Calculated properties

Within WC, TiCr3N4 (space group Pm-3m) (remark: not the ground state; doubtful: it includes the strain energy of another functional's geometry) is found to have an energy of mixing from TiN and CrN in the Fm-3m structure of -44.36 meV/atom.